Q: What does Boltzmann equation in PET-MAD, on a structure that the potential relaxed and DFT didn't give for Ba2 Ga1 O6 Pa1 (Fm-3m, #225) (temperature: 300)?
A: The MLIP-BTE fraction of phonon thermal conductivity arising from intermode tunneling at room temperature is 7.89 %, the fraction of the scattering of heat-carrying phonons arising from four-phonon (4ph) processes at room temperature in a Boltzmann transport calculation with a machine learning interatomic potential (MLIP) is 12.4 %, the phonon mean free path at which the normalized cumulative κ_L reaches 0.5 (BTE with an MLFF, T = 300 K) is 6.6 nm, the κ_ph(300 K) along a from Boltzmann transport with a machine-learned force field is 5.36 W/m-K, the MLIP-based phonon thermal conductivity in the b direction at room temperature from Boltzmann transport theory is 5.36 W/m-K and the lattice thermal conductivity along the c axis at room temperature (BTE, MLIP) is 5.36 W/m-K.

Task: estimate the Boltzmann equation in PET-MAD, on a structure that the potential relaxed and DFT didn't result for As2 Ba1 O6 (C2/c, #15) (temperature: 300).
Answer: MLIP-BTE fraction of phonon thermal conductivity arising from intermode tunneling at room temperature 15.00 %, fraction of the scattering of heat-carrying phonons arising from four-phonon (4ph) processes at room temperature in a Boltzmann transport calculation with a machine learning interatomic potential (MLIP) 5.0 %, phonon mean free path at which the normalized cumulative κ_L reaches 0.5 (BTE with an MLFF, T = 300 K) 6.9 nm, κ_ph(300 K) along a from Boltzmann transport with a machine-learned force field 1.71 W/m-K, MLIP-based phonon thermal conductivity in the b direction at room temperature from Boltzmann transport theory 2.52 W/m-K and lattice thermal conductivity along the c axis at room temperature (BTE, MLIP) 1.44 W/m-K

Q: What does Boltzmann equation in PET-MAD, on a structure that the potential relaxed and DFT didn't give for Na1 O2 Ta1 (P6_3/mmc, #194) (temperature: 300)?
A: The MLIP-BTE fraction of phonon thermal conductivity arising from intermode tunneling at room temperature is 0.00 %, the fraction of the scattering of heat-carrying phonons arising from four-phonon (4ph) processes at room temperature in a Boltzmann transport calculation with a machine learning interatomic potential (MLIP) is 7.0 %, the phonon mean free path at which the normalized cumulative κ_L reaches 0.5 (BTE with an MLFF, T = 300 K) is 66.8 nm, the κ_ph(300 K) along a from Boltzmann transport with a machine-learned force field is 63.65 W/m-K, the MLIP-based phonon thermal conductivity in the b direction at room temperature from Boltzmann transport theory is 63.65 W/m-K and the lattice thermal conductivity along the c axis at room temperature (BTE, MLIP) is 8.55 W/m-K.

Q: What does Boltzmann equation in PET-OMat, on a structure that the potential relaxed and DFT didn't give for Ba1 Mn1 O6 Sr1 U1 (P2_1, #4) (temperature: 300)?
A: The MLIP-BTE fraction of phonon thermal conductivity arising from intermode tunneling at room temperature is 23.83 %, the fraction of the scattering of heat-carrying phonons arising from four-phonon (4ph) processes at room temperature in a Boltzmann transport calculation with a machine learning interatomic potential (MLIP) is 8.8 %, the phonon mean free path at which the normalized cumulative κ_L reaches 0.5 (BTE with an MLFF, T = 300 K) is 10.6 nm, the κ_ph(300 K) along a from Boltzmann transport with a machine-learned force field is 1.92 W/m-K, the MLIP-based phonon thermal conductivity in the b direction at room temperature from Boltzmann transport theory is 1.89 W/m-K and the lattice thermal conductivity along the c axis at room temperature (BTE, MLIP) is 1.65 W/m-K.

Q: What does Boltzmann equation in PET-OMat, on a structure that the potential relaxed and DFT didn't give for Hg3 O6 Te1 (R-3, #148) (temperature: 300)?
A: The MLIP-BTE fraction of phonon thermal conductivity arising from intermode tunneling at room temperature is 6.55 %, the fraction of the scattering of heat-carrying phonons arising from four-phonon (4ph) processes at room temperature in a Boltzmann transport calculation with a machine learning interatomic potential (MLIP) is 23.2 %, the phonon mean free path at which the normalized cumulative κ_L reaches 0.5 (BTE with an MLFF, T = 300 K) is 10.3 nm, the κ_ph(300 K) along a from Boltzmann transport with a machine-learned force field is 3.09 W/m-K, the MLIP-based phonon thermal conductivity in the b direction at room temperature from Boltzmann transport theory is 3.09 W/m-K and the lattice thermal conductivity along the c axis at room temperature (BTE, MLIP) is 2.14 W/m-K.

Q: What does Boltzmann equation in PET-OMat, on a structure that the potential relaxed and DFT didn't give for Al1 F5 Fe1 (C2/c, #15) (temperature: 300)?
A: The MLIP-BTE fraction of phonon thermal conductivity arising from intermode tunneling at room temperature is 17.29 %, the fraction of the scattering of heat-carrying phonons arising from four-phonon (4ph) processes at room temperature in a Boltzmann transport calculation with a machine learning interatomic potential (MLIP) is 17.5 %, the phonon mean free path at which the normalized cumulative κ_L reaches 0.5 (BTE with an MLFF, T = 300 K) is 3.1 nm, the κ_ph(300 K) along a from Boltzmann transport with a machine-learned force field is 3.04 W/m-K, the MLIP-based phonon thermal conductivity in the b direction at room temperature from Boltzmann transport theory is 3.65 W/m-K and the lattice thermal conductivity along the c axis at room temperature (BTE, MLIP) is 4.92 W/m-K.

Task: estimate the Boltzmann equation in PET-MAD, on a structure that the potential relaxed and DFT didn't result for In2 P2 Sr1 (P6_3/mmc, #194) (temperature: 300).
Answer: MLIP-BTE fraction of phonon thermal conductivity arising from intermode tunneling at room temperature 2.00 %, fraction of the scattering of heat-carrying phonons arising from four-phonon (4ph) processes at room temperature in a Boltzmann transport calculation with a machine learning interatomic potential (MLIP) 6.5 %, phonon mean free path at which the normalized cumulative κ_L reaches 0.5 (BTE with an MLFF, T = 300 K) 47.5 nm, κ_ph(300 K) along a from Boltzmann transport with a machine-learned force field 7.27 W/m-K, MLIP-based phonon thermal conductivity in the b direction at room temperature from Boltzmann transport theory 7.27 W/m-K and lattice thermal conductivity along the c axis at room temperature (BTE, MLIP) 5.30 W/m-K

Q: What does Boltzmann equation in PET-MAD, on a structure that the potential relaxed and DFT didn't give for ordered SnSe0.5S0.5 (Pmc2_1, #26) (temperature: 300)?
A: The MLIP-BTE fraction of phonon thermal conductivity arising from intermode tunneling at room temperature is 3.63 %, the fraction of the scattering of heat-carrying phonons arising from four-phonon (4ph) processes at room temperature in a Boltzmann transport calculation with a machine learning interatomic potential (MLIP) is 11.7 %, the phonon mean free path at which the normalized cumulative κ_L reaches 0.5 (BTE with an MLFF, T = 300 K) is 10.5 nm, the κ_ph(300 K) along a from Boltzmann transport with a machine-learned force field is 3.55 W/m-K, the MLIP-based phonon thermal conductivity in the b direction at room temperature from Boltzmann transport theory is 1.48 W/m-K and the lattice thermal conductivity along the c axis at room temperature (BTE, MLIP) is 0.81 W/m-K.

Q: What does Boltzmann equation in PET-MAD, on a structure that the potential relaxed and DFT didn't give for As1 O1 Y1 Zn1 (R-3m, #166) (temperature: 300)?
A: The MLIP-BTE fraction of phonon thermal conductivity arising from intermode tunneling at room temperature is 3.00 %, the fraction of the scattering of heat-carrying phonons arising from four-phonon (4ph) processes at room temperature in a Boltzmann transport calculation with a machine learning interatomic potential (MLIP) is 7.0 %, the phonon mean free path at which the normalized cumulative κ_L reaches 0.5 (BTE with an MLFF, T = 300 K) is 47.7 nm, the κ_ph(300 K) along a from Boltzmann transport with a machine-learned force field is 6.08 W/m-K, the MLIP-based phonon thermal conductivity in the b direction at room temperature from Boltzmann transport theory is 6.08 W/m-K and the lattice thermal conductivity along the c axis at room temperature (BTE, MLIP) is 4.06 W/m-K.

Q: What does Boltzmann equation in PET-MAD, on a structure that the potential relaxed and DFT didn't give for Cs1 Cu1 Ge1 Se1 Te2 (P4cc, #103) (temperature: 300)?
A: The MLIP-BTE fraction of phonon thermal conductivity arising from intermode tunneling at room temperature is 57.69 %, the fraction of the scattering of heat-carrying phonons arising from four-phonon (4ph) processes at room temperature in a Boltzmann transport calculation with a machine learning interatomic potential (MLIP) is 15.7 %, the phonon mean free path at which the normalized cumulative κ_L reaches 0.5 (BTE with an MLFF, T = 300 K) is 2.7 nm, the κ_ph(300 K) along a from Boltzmann transport with a machine-learned force field is 0.21 W/m-K, the MLIP-based phonon thermal conductivity in the b direction at room temperature from Boltzmann transport theory is 0.21 W/m-K and the lattice thermal conductivity along the c axis at room temperature (BTE, MLIP) is 0.44 W/m-K.

Q: What does Boltzmann equation in PET-MAD, on a structure that the potential relaxed and DFT didn't give for calcia (CaO) (P-6m2, #187) (temperature: 300)?
A: The MLIP-BTE fraction of phonon thermal conductivity arising from intermode tunneling at room temperature is 6.81 %, the fraction of the scattering of heat-carrying phonons arising from four-phonon (4ph) processes at room temperature in a Boltzmann transport calculation with a machine learning interatomic potential (MLIP) is 8.4 %, the phonon mean free path at which the normalized cumulative κ_L reaches 0.5 (BTE with an MLFF, T = 300 K) is 13.2 nm, the κ_ph(300 K) along a from Boltzmann transport with a machine-learned force field is 12.77 W/m-K, the MLIP-based phonon thermal conductivity in the b direction at room temperature from Boltzmann transport theory is 12.77 W/m-K and the lattice thermal conductivity along the c axis at room temperature (BTE, MLIP) is 8.38 W/m-K.
As measured, CaO (Fm-3m) has a thermal conductivity of 14 W/(m K) (ceramic, pore-free).

Q: What does Boltzmann equation in PET-OMat, on a structure that the potential relaxed and DFT didn't give for Cu1 O2 Pd1 (P2/m, #10) (temperature: 300)?
A: The MLIP-BTE fraction of phonon thermal conductivity arising from intermode tunneling at room temperature is 0.64 %, the fraction of the scattering of heat-carrying phonons arising from four-phonon (4ph) processes at room temperature in a Boltzmann transport calculation with a machine learning interatomic potential (MLIP) is 8.0 %, the phonon mean free path at which the normalized cumulative κ_L reaches 0.5 (BTE with an MLFF, T = 300 K) is 80.5 nm, the κ_ph(300 K) along a from Boltzmann transport with a machine-learned force field is 23.70 W/m-K, the MLIP-based phonon thermal conductivity in the b direction at room temperature from Boltzmann transport theory is 31.39 W/m-K and the lattice thermal conductivity along the c axis at room temperature (BTE, MLIP) is 27.84 W/m-K.

Q: What does Boltzmann equation in PET-MAD, on a structure that the potential relaxed and DFT didn't give for Ge4 Hf4 O20 Pb1 Sr3 (P2, #3) (temperature: 300)?
A: The MLIP-BTE fraction of phonon thermal conductivity arising from intermode tunneling at room temperature is 40.76 %, the fraction of the scattering of heat-carrying phonons arising from four-phonon (4ph) processes at room temperature in a Boltzmann transport calculation with a machine learning interatomic potential (MLIP) is 9.6 %, the phonon mean free path at which the normalized cumulative κ_L reaches 0.5 (BTE with an MLFF, T = 300 K) is 2.6 nm, the κ_ph(300 K) along a from Boltzmann transport with a machine-learned force field is 1.42 W/m-K, the MLIP-based phonon thermal conductivity in the b direction at room temperature from Boltzmann transport theory is 1.03 W/m-K and the lattice thermal conductivity along the c axis at room temperature (BTE, MLIP) is 1.33 W/m-K.

Q: What does Boltzmann equation in PET-MAD, on a structure that the potential relaxed and DFT didn't give for gallium(III) nitride (GaN) (temperature: 300, grain: 20)?
A: The MLIP-BTE fraction of phonon thermal conductivity arising from intermode tunneling at room temperature is 0.07 %, the fraction of the scattering of heat-carrying phonons arising from four-phonon (4ph) processes at room temperature in a Boltzmann transport calculation with a machine learning interatomic potential (MLIP) is 6.3 %, the phonon mean free path at which the normalized cumulative κ_L reaches 0.5 (BTE with an MLFF, T = 300 K) is 319.7 nm, the κ_ph(300 K) along a from Boltzmann transport with a machine-learned force field is 214.16 W/m-K, the MLIP-based phonon thermal conductivity in the b direction at room temperature from Boltzmann transport theory is 214.16 W/m-K and the lattice thermal conductivity along the c axis at room temperature (BTE, MLIP) is 214.31 W/m-K.
Experiment gives GaN (P63mc) a thermal conductivity of 200 W/(m K) (single crystal, 1e+18 carriers per cm³, in the basal plane, 298 K, n-type, laser flash) and a thermal conductivity of 200 W/(m K) (along c).

Q: What does Boltzmann equation in PET-OMat, on a structure that the potential relaxed and DFT didn't give for PbCu2Ge2O7 (Cmcm) (temperature: 300)?
A: The MLIP-BTE fraction of phonon thermal conductivity arising from intermode tunneling at room temperature is 19.08 %, the fraction of the scattering of heat-carrying phonons arising from four-phonon (4ph) processes at room temperature in a Boltzmann transport calculation with a machine learning interatomic potential (MLIP) is 18.0 %, the phonon mean free path at which the normalized cumulative κ_L reaches 0.5 (BTE with an MLFF, T = 300 K) is 10.8 nm, the κ_ph(300 K) along a from Boltzmann transport with a machine-learned force field is 2.19 W/m-K, the MLIP-based phonon thermal conductivity in the b direction at room temperature from Boltzmann transport theory is 1.34 W/m-K and the lattice thermal conductivity along the c axis at room temperature (BTE, MLIP) is 2.06 W/m-K.

Q: What does Boltzmann equation in PET-MAD, on a structure that the potential relaxed and DFT didn't give for lanthanum oxysulfide (La2O2S) (P-3m1, #164) (temperature: 300, grain: 20)?
A: The MLIP-BTE fraction of phonon thermal conductivity arising from intermode tunneling at room temperature is 1.00 %, the fraction of the scattering of heat-carrying phonons arising from four-phonon (4ph) processes at room temperature in a Boltzmann transport calculation with a machine learning interatomic potential (MLIP) is 4.0 %, the phonon mean free path at which the normalized cumulative κ_L reaches 0.5 (BTE with an MLFF, T = 300 K) is 68.2 nm, the κ_ph(300 K) along a from Boltzmann transport with a machine-learned force field is 9.87 W/m-K, the MLIP-based phonon thermal conductivity in the b direction at room temperature from Boltzmann transport theory is 9.87 W/m-K and the lattice thermal conductivity along the c axis at room temperature (BTE, MLIP) is 8.11 W/m-K.
When it is measured, the thermal conductivity is 0.05 W/(cm K) (hexagonal, single crystal).

Q: What does Boltzmann equation in PET-MAD, on a structure that the potential relaxed and DFT didn't give for La10 O10 Se9 (P-1, #2) (temperature: 300)?
A: The MLIP-BTE fraction of phonon thermal conductivity arising from intermode tunneling at room temperature is 21.41 %, the fraction of the scattering of heat-carrying phonons arising from four-phonon (4ph) processes at room temperature in a Boltzmann transport calculation with a machine learning interatomic potential (MLIP) is 5.5 %, the phonon mean free path at which the normalized cumulative κ_L reaches 0.5 (BTE with an MLFF, T = 300 K) is 12.1 nm, the κ_ph(300 K) along a from Boltzmann transport with a machine-learned force field is 2.12 W/m-K, the MLIP-based phonon thermal conductivity in the b direction at room temperature from Boltzmann transport theory is 2.21 W/m-K and the lattice thermal conductivity along the c axis at room temperature (BTE, MLIP) is 1.27 W/m-K.

Q: What does Boltzmann equation in PET-MAD, on a structure that the potential relaxed and DFT didn't give for Ga1 Ge1 Ru4 Ta1 Ti1 (P4/mmm, #123) (temperature: 300)?
A: The MLIP-BTE fraction of phonon thermal conductivity arising from intermode tunneling at room temperature is 0.96 %, the fraction of the scattering of heat-carrying phonons arising from four-phonon (4ph) processes at room temperature in a Boltzmann transport calculation with a machine learning interatomic potential (MLIP) is 10.3 %, the phonon mean free path at which the normalized cumulative κ_L reaches 0.5 (BTE with an MLFF, T = 300 K) is 25.6 nm, the κ_ph(300 K) along a from Boltzmann transport with a machine-learned force field is 18.55 W/m-K, the MLIP-based phonon thermal conductivity in the b direction at room temperature from Boltzmann transport theory is 18.55 W/m-K and the lattice thermal conductivity along the c axis at room temperature (BTE, MLIP) is 16.48 W/m-K.

Q: What does Boltzmann equation in PET-MAD, on a structure that the potential relaxed and DFT didn't give for HfO2 (P21/c) (temperature: 300, grain: 20)?
A: The MLIP-BTE fraction of phonon thermal conductivity arising from intermode tunneling at room temperature is 3.00 %, the fraction of the scattering of heat-carrying phonons arising from four-phonon (4ph) processes at room temperature in a Boltzmann transport calculation with a machine learning interatomic potential (MLIP) is 3.0 %, the phonon mean free path at which the normalized cumulative κ_L reaches 0.5 (BTE with an MLFF, T = 300 K) is 36.3 nm, the κ_ph(300 K) along a from Boltzmann transport with a machine-learned force field is 12.61 W/m-K, the MLIP-based phonon thermal conductivity in the b direction at room temperature from Boltzmann transport theory is 13.13 W/m-K and the lattice thermal conductivity along the c axis at room temperature (BTE, MLIP) is 10.95 W/m-K.
Experiment gives HfO2 (phase not stated) a thermal conductivity of 1.14 W/(m K) (298 to 698 K) and a thermal conductivity of 1.73 W/(m K) (ceramic).

Q: What does Boltzmann equation in PET-MAD, on a structure that the potential relaxed and DFT didn't give for In2 S2 Te3 (C2/m, #12) (temperature: 300)?
A: The MLIP-BTE fraction of phonon thermal conductivity arising from intermode tunneling at room temperature is 3.00 %, the fraction of the scattering of heat-carrying phonons arising from four-phonon (4ph) processes at room temperature in a Boltzmann transport calculation with a machine learning interatomic potential (MLIP) is 16.0 %, the phonon mean free path at which the normalized cumulative κ_L reaches 0.5 (BTE with an MLFF, T = 300 K) is 17.2 nm, the κ_ph(300 K) along a from Boltzmann transport with a machine-learned force field is 0.77 W/m-K, the MLIP-based phonon thermal conductivity in the b direction at room temperature from Boltzmann transport theory is 6.09 W/m-K and the lattice thermal conductivity along the c axis at room temperature (BTE, MLIP) is 0.51 W/m-K.

Task: estimate the Boltzmann equation in PET-MAD, on a structure that the potential relaxed and DFT didn't result for Ag1 Bi4 Rh7 Se11 Sn1 (R3, #146) (temperature: 300).
Answer: MLIP-BTE fraction of phonon thermal conductivity arising from intermode tunneling at room temperature 3.72 %, fraction of the scattering of heat-carrying phonons arising from four-phonon (4ph) processes at room temperature in a Boltzmann transport calculation with a machine learning interatomic potential (MLIP) 4.2 %, phonon mean free path at which the normalized cumulative κ_L reaches 0.5 (BTE with an MLFF, T = 300 K) 101.0 nm, κ_ph(300 K) along a from Boltzmann transport with a machine-learned force field 3.64 W/m-K, MLIP-based phonon thermal conductivity in the b direction at room temperature from Boltzmann transport theory 3.64 W/m-K and lattice thermal conductivity along the c axis at room temperature (BTE, MLIP) 3.83 W/m-K

Task: estimate the Boltzmann equation in PET-MAD, on a structure that the potential relaxed and DFT didn't result for HfSnO4 (P2/m) (temperature: 300).
Answer: MLIP-BTE fraction of phonon thermal conductivity arising from intermode tunneling at room temperature 2.43 %, fraction of the scattering of heat-carrying phonons arising from four-phonon (4ph) processes at room temperature in a Boltzmann transport calculation with a machine learning interatomic potential (MLIP) 4.1 %, phonon mean free path at which the normalized cumulative κ_L reaches 0.5 (BTE with an MLFF, T = 300 K) 57.9 nm, κ_ph(300 K) along a from Boltzmann transport with a machine-learned force field 15.91 W/m-K, MLIP-based phonon thermal conductivity in the b direction at room temperature from Boltzmann transport theory 25.03 W/m-K and lattice thermal conductivity along the c axis at room temperature (BTE, MLIP) 18.16 W/m-K

Task: estimate the Boltzmann equation in PET-MAD, on a structure that the potential relaxed and DFT didn't result for Cu1 O4 Pd3 (Pmna, #53) (temperature: 300).
Answer: MLIP-BTE fraction of phonon thermal conductivity arising from intermode tunneling at room temperature 0.92 %, fraction of the scattering of heat-carrying phonons arising from four-phonon (4ph) processes at room temperature in a Boltzmann transport calculation with a machine learning interatomic potential (MLIP) 7.5 %, phonon mean free path at which the normalized cumulative κ_L reaches 0.5 (BTE with an MLFF, T = 300 K) 108.3 nm, κ_ph(300 K) along a from Boltzmann transport with a machine-learned force field 38.65 W/m-K, MLIP-based phonon thermal conductivity in the b direction at room temperature from Boltzmann transport theory 31.31 W/m-K and lattice thermal conductivity along the c axis at room temperature (BTE, MLIP) 40.79 W/m-K

Task: estimate the Boltzmann equation in PET-MAD, on a structure that the potential relaxed and DFT didn't result for KCaBi (Pbca) (temperature: 300).
Answer: MLIP-BTE fraction of phonon thermal conductivity arising from intermode tunneling at room temperature 15.00 %, fraction of the scattering of heat-carrying phonons arising from four-phonon (4ph) processes at room temperature in a Boltzmann transport calculation with a machine learning interatomic potential (MLIP) 7.0 %, phonon mean free path at which the normalized cumulative κ_L reaches 0.5 (BTE with an MLFF, T = 300 K) 20.5 nm, κ_ph(300 K) along a from Boltzmann transport with a machine-learned force field 1.17 W/m-K, MLIP-based phonon thermal conductivity in the b direction at room temperature from Boltzmann transport theory 1.10 W/m-K and lattice thermal conductivity along the c axis at room temperature (BTE, MLIP) 1.04 W/m-K

Task: estimate the Boltzmann equation in PET-OMat, on a structure that the potential relaxed and DFT didn't result for Y2Cu2O5 (Pnma) (temperature: 300).
Answer: MLIP-BTE fraction of phonon thermal conductivity arising from intermode tunneling at room temperature 14.34 %, fraction of the scattering of heat-carrying phonons arising from four-phonon (4ph) processes at room temperature in a Boltzmann transport calculation with a machine learning interatomic potential (MLIP) 6.8 %, phonon mean free path at which the normalized cumulative κ_L reaches 0.5 (BTE with an MLFF, T = 300 K) 43.2 nm, κ_ph(300 K) along a from Boltzmann transport with a machine-learned force field 3.03 W/m-K, MLIP-based phonon thermal conductivity in the b direction at room temperature from Boltzmann transport theory 3.56 W/m-K and lattice thermal conductivity along the c axis at room temperature (BTE, MLIP) 3.03 W/m-K

Q: What does Boltzmann equation in PET-MAD, on a structure that the potential relaxed and DFT didn't give for BTGS (Ba3Ga3TaSi2O14) (P321, #150) (temperature: 300)?
A: The MLIP-BTE fraction of phonon thermal conductivity arising from intermode tunneling at room temperature is 14.42 %, the fraction of the scattering of heat-carrying phonons arising from four-phonon (4ph) processes at room temperature in a Boltzmann transport calculation with a machine learning interatomic potential (MLIP) is 10.8 %, the phonon mean free path at which the normalized cumulative κ_L reaches 0.5 (BTE with an MLFF, T = 300 K) is 37.3 nm, the κ_ph(300 K) along a from Boltzmann transport with a machine-learned force field is 2.13 W/m-K, the MLIP-based phonon thermal conductivity in the b direction at room temperature from Boltzmann transport theory is 2.13 W/m-K and the lattice thermal conductivity along the c axis at room temperature (BTE, MLIP) is 3.37 W/m-K.

Task: estimate the Boltzmann equation in PET-MAD, on a structure that the potential relaxed and DFT didn't result for ordered Ga0.75Al0.25N (Pmn2_1, #31) (temperature: 300).
Answer: MLIP-BTE fraction of phonon thermal conductivity arising from intermode tunneling at room temperature 0.15 %, fraction of the scattering of heat-carrying phonons arising from four-phonon (4ph) processes at room temperature in a Boltzmann transport calculation with a machine learning interatomic potential (MLIP) 2.9 %, phonon mean free path at which the normalized cumulative κ_L reaches 0.5 (BTE with an MLFF, T = 300 K) 550.7 nm, κ_ph(300 K) along a from Boltzmann transport with a machine-learned force field 120.69 W/m-K, MLIP-based phonon thermal conductivity in the b direction at room temperature from Boltzmann transport theory 122.39 W/m-K and lattice thermal conductivity along the c axis at room temperature (BTE, MLIP) 122.54 W/m-K

Task: estimate the Boltzmann equation in PET-MAD, on a structure that the potential relaxed and DFT didn't result for Zn3As2 (P-421m) (temperature: 300).
Answer: MLIP-BTE fraction of phonon thermal conductivity arising from intermode tunneling at room temperature 15.59 %, fraction of the scattering of heat-carrying phonons arising from four-phonon (4ph) processes at room temperature in a Boltzmann transport calculation with a machine learning interatomic potential (MLIP) 10.5 %, phonon mean free path at which the normalized cumulative κ_L reaches 0.5 (BTE with an MLFF, T = 300 K) 22.3 nm, κ_ph(300 K) along a from Boltzmann transport with a machine-learned force field 1.49 W/m-K, MLIP-based phonon thermal conductivity in the b direction at room temperature from Boltzmann transport theory 1.49 W/m-K and lattice thermal conductivity along the c axis at room temperature (BTE, MLIP) 1.71 W/m-K
As measured, Zn3As2 (phase not stated) has a thermal conductivity of 2.2 W/(m K) (300 K).

Task: estimate the Boltzmann equation in PET-MAD, on a structure that the potential relaxed and DFT didn't result for Ba2 O6 Sc1 Ta1 (Fm-3m, #225) (temperature: 300).
Answer: MLIP-BTE fraction of phonon thermal conductivity arising from intermode tunneling at room temperature 4.88 %, fraction of the scattering of heat-carrying phonons arising from four-phonon (4ph) processes at room temperature in a Boltzmann transport calculation with a machine learning interatomic potential (MLIP) 11.1 %, phonon mean free path at which the normalized cumulative κ_L reaches 0.5 (BTE with an MLFF, T = 300 K) 16.4 nm, κ_ph(300 K) along a from Boltzmann transport with a machine-learned force field 7.68 W/m-K, MLIP-based phonon thermal conductivity in the b direction at room temperature from Boltzmann transport theory 7.68 W/m-K and lattice thermal conductivity along the c axis at room temperature (BTE, MLIP) 7.68 W/m-K

Q: What does Boltzmann equation in PET-MAD, on a structure that the potential relaxed and DFT didn't give for Ni1 Pt3 S4 (P4_2/m, #84) (temperature: 300)?
A: The MLIP-BTE fraction of phonon thermal conductivity arising from intermode tunneling at room temperature is 0.30 %, the fraction of the scattering of heat-carrying phonons arising from four-phonon (4ph) processes at room temperature in a Boltzmann transport calculation with a machine learning interatomic potential (MLIP) is 7.1 %, the phonon mean free path at which the normalized cumulative κ_L reaches 0.5 (BTE with an MLFF, T = 300 K) is 205.9 nm, the κ_ph(300 K) along a from Boltzmann transport with a machine-learned force field is 34.33 W/m-K, the MLIP-based phonon thermal conductivity in the b direction at room temperature from Boltzmann transport theory is 34.33 W/m-K and the lattice thermal conductivity along the c axis at room temperature (BTE, MLIP) is 27.51 W/m-K.

Q: What does Boltzmann equation in PET-MAD, on a structure that the potential relaxed and DFT didn't give for Lu3 Nb1 O7 (P2_1/c, #14) (temperature: 300)?
A: The MLIP-BTE fraction of phonon thermal conductivity arising from intermode tunneling at room temperature is 26.69 %, the fraction of the scattering of heat-carrying phonons arising from four-phonon (4ph) processes at room temperature in a Boltzmann transport calculation with a machine learning interatomic potential (MLIP) is 3.7 %, the phonon mean free path at which the normalized cumulative κ_L reaches 0.5 (BTE with an MLFF, T = 300 K) is 12.0 nm, the κ_ph(300 K) along a from Boltzmann transport with a machine-learned force field is 1.53 W/m-K, the MLIP-based phonon thermal conductivity in the b direction at room temperature from Boltzmann transport theory is 2.17 W/m-K and the lattice thermal conductivity along the c axis at room temperature (BTE, MLIP) is 2.88 W/m-K.

Q: What does Boltzmann equation in PET-MAD, on a structure that the potential relaxed and DFT didn't give for LuAP (LuAlO3) (Pnma, #62) (temperature: 300)?
A: The MLIP-BTE fraction of phonon thermal conductivity arising from intermode tunneling at room temperature is 5.52 %, the fraction of the scattering of heat-carrying phonons arising from four-phonon (4ph) processes at room temperature in a Boltzmann transport calculation with a machine learning interatomic potential (MLIP) is 4.0 %, the phonon mean free path at which the normalized cumulative κ_L reaches 0.5 (BTE with an MLFF, T = 300 K) is 70.1 nm, the κ_ph(300 K) along a from Boltzmann transport with a machine-learned force field is 9.30 W/m-K, the MLIP-based phonon thermal conductivity in the b direction at room temperature from Boltzmann transport theory is 10.38 W/m-K and the lattice thermal conductivity along the c axis at room temperature (BTE, MLIP) is 11.33 W/m-K.
In experiments on it, the thermal conductivity is 11 W/(m K) (perovskite, 298 K, undoped, average of literature values) and the thermal conductivity is 11 W/(m K) (perovskite, single crystal, undoped, approximate literature average).